## Cr$_4$InAuS$_8$ (F$\bar{4}$3m), (311)-oriented surface, terminated by a half-occupied layer of S over Cr, 2 S, S, S and Au and, on the other side, terminated by a half-occupied layer of S over S, S and In
DFT-r2SCAN results
surface energy averaged over both terminations: 0.81 J/m²
average of the principal surface stresses (mean of both faces, tension positive): 1.0 N/m

## orthorhombic Ag2SO4 (Fddd)
r2SCAN with HSE06 band edges results
E$_C$ − E$_F$ at the n-type dopability limit: 1.52 eV